Within DFT (r2SCAN), the (11-20) surface of Mg [P63/mmc] (15.9 Å slab, with a stepped cut in a cell of 5.14 × 10.99 Å, for the outermost Mg atom) is found to have a nearest-neighbour Mg-Mg distance of 3.074 Å.